Relaxed structures from a DFT study of Co (Fm-3m); in shear on (111) along [11-2]

They can include metastable forms, forms that only their symmetry keeps from distorting, and reference structures, such as a clean host or a free molecule. Many lattices were held, and may come from another functional.

The crystal (Co, net moment 1.6 μB), relaxed in PBEsol with its shear strain held at 1.4% and its other strains free:
{"group": "C2/m", "cell": {"a": 4.228, "b": 2.458, "c": 2.467, "beta": 125.56}, "sites": [["Co", "2a", 0, 0, 0]]}

The crystal (Co, net moment 1.6 μB), relaxed in PBEsol with its shear strain held at 3.5% and its other strains free:
{"group": "C2/m", "cell": {"a": 4.202, "b": 2.467, "c": 2.489, "beta": 126.05}, "sites": [["Co", "2a", 0, 0, 0]]}

The crystal (Co, net moment 1.6 μB), relaxed in PBEsol with its shear strain held at 7% and its other strains free:
{"group": "C2/m", "cell": {"a": 4.164, "b": 2.486, "c": 2.527, "beta": 126.98}, "sites": [["Co", "2a", 0, 0, 0]]}

The crystal (Co, net moment 1.6 μB), relaxed in PBEsol with its shear strain held at 10.5% and its other strains free:
{"group": "C2/m", "cell": {"a": 4.129, "b": 2.508, "c": 2.565, "beta": 127.99}, "sites": [["Co", "2a", 0, 0, 0]]}

The crystal (Co, net moment 1.6 μB), relaxed in PBEsol with its shear strain held at 14% and its other strains free:
{"group": "C2/m", "cell": {"a": 4.1, "b": 2.531, "c": 2.603, "beta": 129.05}, "sites": [["Co", "2a", 0, 0, 0]]}

The crystal (Co, net moment 1.6 μB), relaxed in PBEsol with its shear strain held at 17.5% and its other strains free:
{"group": "C2/m", "cell": {"a": 4.075, "b": 2.552, "c": 2.643, "beta": 130.14}, "sites": [["Co", "2a", 0, 0, 0]]}

The crystal (Co, net moment 1.6 μB), relaxed in PBEsol with its shear strain held at 21% and its other strains free:
{"group": "C2/m", "cell": {"a": 4.055, "b": 2.574, "c": 2.684, "beta": 131.24}, "sites": [["Co", "2a", 0, 0, 0]]}

The crystal (Co, net moment 1.6 μB), relaxed in PBEsol with its shear strain held at 12.25% and its other strains free:
{"group": "C2/m", "cell": {"a": 4.114, "b": 2.519, "c": 2.584, "beta": 128.52}, "sites": [["Co", "2a", 0, 0, 0]]}

The crystal (Co, net moment 1.6 μB), relaxed in PBEsol with its shear strain held at 15.66% and its other strains free:
{"group": "C2/m", "cell": {"a": 4.088, "b": 2.541, "c": 2.622, "beta": 129.56}, "sites": [["Co", "2a", 0, 0, 0]]}

The crystal (Co, net moment 1.8 μB), relaxed in r2SCAN with its shear strain held at 1.4% and its other strains free:
{"group": "C2/m", "cell": {"a": 4.28, "b": 2.49, "c": 2.497, "beta": 125.58}, "sites": [["Co", "2a", 0, 0, 0]]}

The crystal (Co, net moment 1.8 μB), relaxed in r2SCAN with its shear strain held at 3.5% and its other strains free:
{"group": "C2/m", "cell": {"a": 4.253, "b": 2.501, "c": 2.519, "beta": 126.09}, "sites": [["Co", "2a", 0, 0, 0]]}

The crystal (Co, net moment 1.9 μB), relaxed in r2SCAN with its shear strain held at 7% and its other strains free:
{"group": "C2/m", "cell": {"a": 4.215, "b": 2.519, "c": 2.557, "beta": 127.03}, "sites": [["Co", "2a", 0, 0, 0]]}

The crystal (Co, net moment 1.8 μB), relaxed in r2SCAN with its shear strain held at 14% and its other strains free:
{"group": "C2/m", "cell": {"a": 4.129, "b": 2.578, "c": 2.62, "beta": 129.22}, "sites": [["Co", "2a", 0, 0, 0]]}

The crystal (Co, net moment 1.9 μB), relaxed in r2SCAN with its shear strain held at 8.75% and its other strains free:
{"group": "C2/m", "cell": {"a": 4.197, "b": 2.529, "c": 2.576, "beta": 127.53}, "sites": [["Co", "2a", 0, 0, 0]]}

The crystal (Co, net moment 1.9 μB), relaxed in r2SCAN with its shear strain held at 12.25% and its other strains free:
{"group": "C2/m", "cell": {"a": 4.161, "b": 2.551, "c": 2.612, "beta": 128.59}, "sites": [["Co", "2a", 0, 0, 0]]}

The crystal (Co, net moment 1.9 μB), relaxed in r2SCAN with its shear strain held at 10.5% and its other strains free:
{"group": "C2/m", "cell": {"a": 4.179, "b": 2.539, "c": 2.595, "beta": 128.05}, "sites": [["Co", "2a", 0, 0, 0]]}

The crystal (Co, net moment 1.7 μB), relaxed in RPBE with its shear strain held at 1.4% and its other strains free:
{"group": "C2/m", "cell": {"a": 4.335, "b": 2.52, "c": 2.529, "beta": 125.56}, "sites": [["Co", "2a", 0, 0, 0]]}

The crystal (Co, net moment 1.7 μB), relaxed in RPBE with its shear strain held at 3.5% and its other strains free:
{"group": "C2/m", "cell": {"a": 4.307, "b": 2.53, "c": 2.551, "beta": 126.05}, "sites": [["Co", "2a", 0, 0, 0]]}

The crystal (Co, net moment 1.7 μB), relaxed in RPBE with its shear strain held at 7% and its other strains free:
{"group": "C2/m", "cell": {"a": 4.267, "b": 2.55, "c": 2.589, "beta": 126.99}, "sites": [["Co", "2a", 0, 0, 0]]}

The crystal (Co, net moment 1.7 μB), relaxed in RPBE with its shear strain held at 10.5% and its other strains free:
{"group": "C2/m", "cell": {"a": 4.231, "b": 2.575, "c": 2.627, "beta": 128.04}, "sites": [["Co", "2a", 0, 0, 0]]}

The crystal (Co, net moment 1.7 μB), relaxed in RPBE with its shear strain held at 17.5% and its other strains free:
{"group": "C2/m", "cell": {"a": 4.173, "b": 2.627, "c": 2.705, "beta": 130.2}, "sites": [["Co", "2a", 0, 0, 0]]}

The crystal (Co, net moment 1.7 μB), relaxed in RPBE with its shear strain held at 12.25% and its other strains free:
{"group": "C2/m", "cell": {"a": 4.214, "b": 2.589, "c": 2.646, "beta": 128.57}, "sites": [["Co", "2a", 0, 0, 0]]}

The crystal (Co, net moment 1.7 μB), relaxed in RPBE with its shear strain held at 15.75% and its other strains free:
{"group": "C2/m", "cell": {"a": 4.185, "b": 2.615, "c": 2.685, "beta": 129.66}, "sites": [["Co", "2a", 0, 0, 0]]}

The crystal (Co, net moment 1.7 μB), relaxed in RPBE with its shear strain held at 14% and its other strains free:
{"group": "C2/m", "cell": {"a": 4.198, "b": 2.602, "c": 2.665, "beta": 129.11}, "sites": [["Co", "2a", 0, 0, 0]]}
